α-cristobalite SiO2(101) with 4.9 Si-H per nm², etch step (*O)3SiH + HF(g) → (*O)3SiF + H2(g) (HF replacing H), 1.63 nm² cell by transition-state theory on r²SCAN+rVV10 (remark: this method missed its lab check on barriers) -> log10 of the forward rate per vacant site (s⁻¹) from the gas at a reactant partial pressure of 1 Torr and 25 °C -15.6, log10 of the forward rate per vacant site (s⁻¹) from the gas at a reactant partial pressure of 1 Torr and 250 °C -7.6, log10 of the forward rate per vacant site (s⁻¹) from the gas at a reactant partial pressure of 1 Torr and 600 °C -3.3, log10 k (k in s⁻¹, reaction from the adsorbed state, 25 °C) -11.4, log10 k (k in s⁻¹, reaction from the adsorbed state, 250 °C) -1.3, log10 k (k in s⁻¹, reaction from the adsorbed state, 600 °C) 4.0
Al,Ga-codoped polar orthorhombic (Pca2_1) Hf0.5Zr0.5O2 with Al on 6.25% and Ga on 6.25% of the cation sites and compensating vacancies on 3.12% of the O sites, stress-free, Hf14Zr14Al2Ga2O62 SQS supercell, one configuration by HSE (remark: not checked against measurements; the polar phase is strongly distorted) -> polycrystalline bulk modulus in the Hill approximation 178 GPa, Hill average of the shear modulus, μH 79 GPa
C (Fd-3m), interstitial Fe, neutral, 2 unpaired electrons, 1e20 defects/cm³, 300 K, relaxation-time approximation by r²SCAN + T-matrix and Boltzmann transport (remark: this method missed its lab check; leaves out scattering by the defect's spin or reorientation) -> frequency at which the cumulative κL reaches 50% of its total 3.8 THz, phonon mean free path (MFP) at which cumulative κ reaches 50% of the total 1800 nm
one Ag atom on unsupported 1H-MoS2 monolayer at 6% biaxial tensile strain with a closest pair of S vacancies split between the two faces, at its landing site by r²SCAN+rVV10 -> net Bader charge of Ag -0.03 e, site-projected moment of Ag (Hirshfeld scheme) 0.02 Bohr magnetons, total magnetic moment 1 Bohr magnetons, shortest silver–molybdenum distance 2.79 Å
gas-phase reaction Y(acnac)3 → Y(acnac)2 + acnac, acnac: 4-methylamino-3-penten-2-onato by ωB97M-V//PBE0-D3(BJ) (remark: not checked against measurements; the functionals disagree widely) -> ΔH_diss(298 K) of the bond 519.2 kJ mol⁻¹, reaction Gibbs free energy at 298 K and 1 bar 454 kJ mol⁻¹, reaction Gibbs free energy at 500 K and 1 bar 408 kJ mol⁻¹, reaction Gibbs free energy at 700 K and 1 bar 363 kJ mol⁻¹
lone W atom adsorbed on Cu(100) with both in-plane lattice constants expanded by 3% by transition-state theory on r²SCAN+rVV10 (remark: not checked against measurements; the adatom is metastable, as it's lower once it enters or rearranges the surface; functionals disagree on its spin; the prefactor is assumed, and may be tenfold off) -> Γex per path for adatom exchange with a surface atom at 25 °C 5.6e+06 s⁻¹, Γex per path for adatom exchange with a surface atom at 100 °C 7.5e+07 s⁻¹, Γex per path for adatom exchange with a surface atom at 250 °C 1.4e+09 s⁻¹, Γex per path for adatom exchange with a surface atom at 400 °C 7.4e+09 s⁻¹
amorphous Al2O3 with 7.2 OH/nm², reaction O-H* + Si(nPr)Cl3 → O-Si(nPr)Cl2* + HCl (Si(nPr)Cl3 = trichloro(propyl)silane), slab cell with a surface area of 1.11 nm² by r²SCAN+rVV10 (remark: one patch of a glass that a learned potential made; other bonds change too; the slab has a lower form) -> QTAIM charge of the reacting O atom at the transition state -1.57 e, QTAIM charge of the reacting H atom at the transition state 0.61 e, QTAIM charge of the reacting Si atom at the transition state 2.99 e, QTAIM charge of the reacting Cl atom at the transition state -0.72 e
wurtzite AlN (P63mc), P on N's site, neutral, 1e20 defects/cm³ by HSE06 (partly with r²SCAN force constants) + T-matrix and Boltzmann transport (remark: the same calculation in r2SCAN missed its lab check) -> κL (⊥ c, 300 K) 187 W m-1 K-1, lattice thermal conductivity along the c axis at 300 K 179 W m-1 K-1
the aqueous oxidation of the Ge-Si bond of Ge(SiH3)(OH)2-SiH3 (a cluster model of SiGe) by HO2⁻, no further explicit waters, etchant at 1 mol/L, multistep oxidation by PBE0-D3(BJ)/SMD//B3LYP-D4 (remark: this method missed its lab check; the change with temperature is unreliable; with so few waters the separated reactants lie too high, so the etchant seems too reactive; ωB97M-V's barriers for Ge and SiGe are far above those from measured etch rates) -> decadic logarithm of the Eyring–Polanyi rate per bond in s⁻¹ at 80 °C with etchant at 1 mol dm⁻³ 7.9
substitutional fluorine impurity (F_O) in amorphous In-Ga-Zn-O of composition In:Ga:Zn = 2:1:3, at an O site with original bond lengths of 1.85 and 2.10 Å (Zn–O) and 2.15 Å (In–O) by HISS (remark: a learned potential made the glass; not checked against measurements; one site in one model; includes a lasting rearrangement of the glass) -> Ec − ε(+1/−1) -0.98 eV
bare Ru(0001), reaction RuCpEt(CO)2 → Ru(C5H5)Et(CO)* + CO* (RuCpEt(CO)2 = dicarbonyl(cyclopentadienyl)(ethyl)ruthenium) at a full inhibitor layer of aniline (bound by aniline → C6H6N* + ½ H2; 1.9 per nm²), less one molecule per cell,, 1.57 nm² cell, gas at 10 Pa by transition-state theory on rev-vdW-DF2//r²SCAN+rVV10 (remark: not checked against measurements; with estimated vibrations) -> log k (base 10, k in s⁻¹) for the surface reaction from the adsorbed state at 250 °C 11.0
gas-phase reaction NbO(NH2)3 → NbO(NH2)2 + NH2 by a collision-limit estimate on ωB97M-V//PBE0-D3(BJ) (remark: not checked against measurements) -> log10 of the upper limit to the high-pressure-limit rate constant (s⁻¹) at 200 °C -25.1, log10 of the upper limit to the high-pressure-limit rate constant (s⁻¹) at 300 °C -17.6, log10 of the upper limit to the high-pressure-limit rate constant (s⁻¹) at 400 °C -12.4